DFT results

1. Ni_3/ML-MoS2 (ML = monolayer), unreacted on the surface: rev-vdW-DF2 (remark: the same calculation in r2SCAN+rVV10 missed its lab check) energy of the heaped or upright form less the flat-lying form 1.27 eV
2. Zn_5/TiN(111)-Ti (clean surface, Ti-terminated), unreacted on the surface: r2SCAN+rVV10 (remark: this method missed its lab check; a larger cell may hold a lower, longer shape; the slab's magnetism may be an artefact) energy of the heaped or upright form less the flat-lying form 1.12 eV
3. 5-atom Al cluster on the bare, p(2×2)-reconstructed Si(100) surface with buckled dimers, unreacted on the surface: rev-vdW-DF2 (remark: the same calculation in r2SCAN+rVV10 missed its lab check; the flat form isn't level) energy of the heaped or upright form less the flat-lying form 1.78 eV